{"compound": "Mg2SiO4", "space_group": "Cmc21, No. 36", "system": "-1.2% (001) biaxial strain", "experimental value": "unstrained Mg2SiO4 (forsterite, Pnma): static permittivity = 6 (at 1 MHz, substrate ceramic)", "method": "r²SCAN", "static k value": 13.2}
{"compound": "ordered Ga0.5Al0.5N", "space_group": "P4/mmm, No. 123", "system": "ε_[100] = -1.5%, uniaxial", "method": "PBEsol", "static k value": 30.0}
{"compound": "CaMgTe2", "space_group": "R-3m, No. 166", "method": "PBEsol", "static k value": 15.9}
{"compound": "Rb2CdZnF6", "space_group": "Fm-3m, No. 225", "method": "PBEsol", "static k value": 9.3}
{"compound": "ScInAlN3", "space_group": "P-3m1, No. 164", "method": "PBEsol", "static k value": 33.5}
{"compound": "ordered In0.25Ga0.75N", "space_group": "R3m, No. 160", "method": "r²SCAN", "remark": "doubtful", "static k value": 11.2}
{"compound": "Cs2AuAs", "space_group": "Cmcm, No. 63", "system": "at 2 GPa", "method": "PBEsol", "remark": "doubtful", "static k value": 13.1}
{"compound": "Sr4AsBiO", "space_group": "I4mm, No. 107", "system": "lattice parameters set to Sr4PBiO values", "method": "PBEsol", "remark": "doubtful", "static k value": 21.4}
{"compound": "LaAgMo2O8", "space_group": "I-4, No. 82", "system": "at 5 GPa", "method": "r²SCAN", "static k value": 12.7}
{"compound": "Zn4SSe2Te", "space_group": "Amm2, No. 38", "method": "PBEsol", "remark": "doubtful", "static k value": 10.8}
{"compound": "Mg2Zn2STe3", "space_group": "Pmm2, No. 25", "system": "ε_[100] = +3%, uniaxial", "method": "PBEsol", "remark": "doubtful", "static k value": 10.3}
{"compound": "CaTl2I4", "space_group": "C2/m", "method": "PBEsol", "static k value": 12.4}
{"compound": "SrMgZn2F8", "space_group": "Cmmm, No. 65", "system": "+2.4% (001) biaxial strain", "method": "PBEsol", "static k value": 10.0}
{"compound": "Li2HgSiSe4", "space_group": "I-42m, No. 121", "method": "r²SCAN+D3(BJ)-ATM", "static k value": 11.3}
{"compound": "KNa2CuO2", "space_group": "I4/mmm, No. 139", "method": "r²SCAN", "static k value": 9.3}
{"compound": "Sr2TaNbO7", "space_group": "Cm, No. 8", "system": "-1.5% (001) biaxial strain", "method": "r²SCAN", "static k value": 9.9}
{"compound": "CaCdC4N4S4", "space_group": "C2, No. 5", "method": "PBEsol", "static k value": 6.3}
{"compound": "Na2PbGeTe3Se", "space_group": "Cm, No. 8", "method": "r²SCAN", "remark": "doubtful", "static k value": 24.3}
{"compound": "BiYF6", "space_group": "Fm-3m, No. 225", "method": "r²SCAN", "static k value": 7.4}
{"compound": "Cs2Y2MgZnSe6", "space_group": "Amm2, No. 38", "method": "r²SCAN", "static k value": 10.6}
{"compound": "BeCdSeTe", "space_group": "Pmm2, No. 25", "method": "PBEsol", "remark": "doubtful", "static k value": 10.8}
{"compound": "Y2CN2O2", "space_group": "P-3m1, No. 164", "method": "PBEsol", "static k value": 11.3}
{"compound": "BaHfP2O8", "space_group": "P-3m1", "method": "r²SCAN+D3(BJ)", "static k value": 11.3}
{"compound": "Li2LaAlO4", "space_group": "I-42m", "system": "+1.6% biaxial strain in the (110) plane", "method": "r²SCAN+D3(BJ)", "static k value": 13.6}